Calculations on Mg₃Zn₉Ga₂ (Immm) with DFT (r2SCAN) yield a bulk elastic modulus of 70 GPa. Calculations on LaMgRuIn₃ (Pmma) with DFT (r2SCAN) yield a mean Bader charge on lanthanum atoms of 1.28 e, a mean Bader charge on magnesium atoms of 1.52 e, a mean Bader charge on ruthenium atoms of -1.47 e and a mean Bader charge on indium atoms of -0.44 e. With r2SCAN+U+rVV10, we obtain for potassium tetrachlorocobaltate (P2₁/c) (remark: Some of its fitted couplings may be false, so none of these values can be relied on) a ΘCW of -0.57 K. Calculations on KSrCu₂Cl₆ (P1̄) with r2SCAN+rVV10 yield a volume per atom of 29.0 A^3/atom. Calculations on ScTi4N5 (Immm) with DFT (r2SCAN) yield an ε1 at 633 nm of -6.3 and an ε2 at 633 nm of 2.7. With DFT (r2SCAN), we obtain for Np₂Rh₂In (P4/mbm) a Np 6d PDOS at EF (states/eV/Np atom) of 0.42, a Np 5f PDOS at EF (states/eV/Np atom) of 0.73, a Rh 4d PDOS at EF (states/eV/Rh atom) of 0.40, an In 5s PDOS at EF (states/eV/In atom) of 0.051 and an In 5p PDOS at EF (states/eV/In atom) of 0.37. With hybrid DFT (HSE06), we obtain for cubic perovskite cesium calcium bromide (Pm3̄m) a calculated band gap of 5.72 eV. With r2SCAN+rVV10, we obtain for CsTbZnS3 (Cmcm) (remark: 4f levels left out) a ΔE_hull of 0.0 meV/atom and a ρ_calc of 4.68 g/cm³. With DFT (r2SCAN), we obtain for M-Nb2O5 (I4/mmm) a number of 4d electrons per niobium atom in filled states of 2.5, a barycentre of the filled part of the Nb 4d band referenced to the valence band edge Ev of -3.86 eV, a number of 2p electrons per oxygen atom in filled states of 4.8 and a barycentre of the filled part of the O 2p band referenced to the valence band edge Ev of -2.67 eV. Calculations on C₁₅H₁₇ClN₂ (P1̄) with r2SCAN+rVV10 yield a mean Bader charge on carbon atoms of 0.14 e, a mean Bader charge on hydrogen atoms of 0.04 e, a mean Bader charge on nitrogen atoms of -1.25 e and a mean Bader charge on chlorine atoms of -0.32 e. Calculations on V₆AlSb (Pm3̄) with DFT (r2SCAN) yield a L* value of 82, a CIELAB a* (+ red, − green) of 0.00, a CIELAB yellow-blue coordinate b* of 2 and a CIE 1976 a,b chroma of 2. With DFT (r2SCAN), we obtain for Na₄OsN₃ (Cc) a number of 5d electrons per osmium atom in filled states of 5.7, a barycentre of the filled part of the Os 5d band referenced to the valence band edge Ev of -4.72 eV, a number of 2p electrons per nitrogen atom in filled states of 4.3 and a barycentre of the filled part of the N 2p band referenced to the valence band edge Ev of -3.74 eV. Calculations on Rb₂KCuF₆ (I4/m) with DFT (r2SCAN) yield a max. atomic-sphere spin moment ms of 1.22 Bohr magnetons. With DFT (r2SCAN), we obtain for Ir-193 Mossbauer data on ScZr₂Ir₄Zn (R3̄m) an average Mössbauer isomer shift (IS) referenced to iridium metal of 0.78 mm/s. With DFT (r2SCAN), we obtain for LaPd₃Ga₂ (P6/mmm) an ε2^inter(3 eV) of 10 and an ε2^inter(5 eV) of 7.0. Calculations on RbAg₂CrCl₈ (P1̄) with r2SCAN+U+rVV10 yield a net spin moment of 0.00 μ_B/atom. With DFT (r2SCAN), we obtain for ZrRhPd₂ (P4/mmm) a L* value of 82, a CIELAB a* (+ red, − green) of 0.00, a CIELAB yellow-blue coordinate b* of -4 and a CIE 1976 a,b chroma of 4. With DFT (r2SCAN), we obtain for Mg₄AuBi (P4/mmm) a number of 5d electrons per gold atom in filled states of 9.8, a DOS-weighted average of E − EF over occupied Au 5d states of -5.12 eV, a number of 6s electrons per bismuth atom in filled states of 1.9, a DOS-weighted average of E − EF over occupied Bi 6s states of -11.31 eV, a number of 6p electrons per bismuth atom in filled states of 4.9 and a DOS-weighted average of E − EF over occupied Bi 6p states of -2.72 eV. Calculations on CaCuSi (P6₃/mmc) with DFT (r2SCAN) yield an ε1 at 633 nm of -10 and an ε2 at 633 nm of 14. With DFT (r2SCAN), we obtain for MgZn₃Al₁₂ (P4/mmm) an absorption cross section per unit volume of a small sphere in water from 400 to 700 nm of 3.4 μm²/μm³ and an absorption cross section per unit volume of a small sphere in water from 700 to 1350 nm of 1.2 μm²/μm³. With DFT (r2SCAN), we obtain for CePd₂Ga₂ (P4/nmm) a volume per atom of 19.3 A^3/atom. With r2SCAN+U, we obtain for AgNiPuO₆ (P3̄1c) a size of the spin moment per silver atom with spin-orbit interaction included of 0.55 Bohr magnetons, a size of the spin moment per nickel atom with spin-orbit interaction included of 1.45 Bohr magnetons, a size of the spin moment per plutonium atom with spin-orbit interaction included of 1.17 Bohr magnetons and a total spin moment (SOC included) of 0.86 μB per formula unit. With hybrid DFT (HSE06), we obtain for BaCr₂Se₄ (Pmmn) a calculated minimum direct energy gap of 1.74 eV. Calculations on C₅H₄N₂O₅Pb (P2₁/c) with r2SCAN+rVV10 yield a number of 2p electrons per oxygen atom in filled states of 4.8, a barycentre of the filled part of the O 2p band referenced to the valence band edge Ev of -3.55 eV, a number of 2p electrons per nitrogen atom in filled states of 3.8, a barycentre of the filled part of the N 2p band referenced to the valence band edge Ev of -5.17 eV, a number of 1s electrons per hydrogen atom in filled states of 0.5 and a barycentre of the filled part of the H 1s band referenced to the valence band edge Ev of -7.16 eV. With r2SCAN+U shifted to the HSE06 gap, we obtain for K₃Sr₂UO₆ (C2/m) a n(589 nm, E ⊥ ab) of 1.78, a RI at 589 nm (along b) of 1.83 and a refractive index along the a axis at 589 nm of 1.83. With r2SCAN+rVV10, we obtain for CsLuS₂ (R3̄m) a me* of 0.44 mₑ. With r2SCAN+rVV10 shifted to the HSE06 gap, we obtain for C₅H₅ClN₂ (P2₁/c) a static index of refraction (electronic only) of 1.81, an ε_inf of 3.26, a refractive index at 589 nm of 1.86, a birefringence in the long-wavelength limit of 0.129, a birefringence at 589 nm of 0.137 and an Abbe number of 19. Calculations on Ho₁₁In₆Si₄ (I4/mmm) with DFT (r2SCAN) yield a number of 5d electrons per holmium atom in filled states of 2.0, a DOS-weighted average of E − EF over occupied Ho 5d states of -1.86 eV, a number of 5s electrons per indium atom in filled states of 1.1, a DOS-weighted average of E − EF over occupied In 5s states of -5.58 eV, a number of 5p electrons per indium atom in filled states of 2.3 and a DOS-weighted average of E − EF over occupied In 5p states of -2.02 eV. With r2SCAN+rVV10, we obtain for C₄HClN₂S₂ (P2₁/c) a formation enthalpy of 0.22 eV per atom. Calculations on Ba₈Pt₄Au (Cm) with DFT (r2SCAN) yield a mean Bader charge on barium atoms of 1.04 e, a mean Bader charge on platinum atoms of -1.81 e and a mean Bader charge on gold atoms of -1.09 e. With r2SCAN+U, we obtain for Sr₂CoFeO₆ (Cmmm) a reflectivity (450 nm) of 38 %, a reflectivity (550 nm) of 33 %, a reflectivity (633 nm) of 38 % and a reflectivity (650 nm) of 39 %. With DFT (r2SCAN), we obtain for YbRu₂Si₂ (I4/mmm) an Yb 5d PDOS at EF (states/eV/Yb atom) of 0.48, an Yb 4f PDOS at EF (states/eV/Yb atom) of 3.56, a Ru 4d PDOS at EF (states/eV/Ru atom) of 0.57 and a Si 3p PDOS at EF (states/eV/Si atom) of 0.20.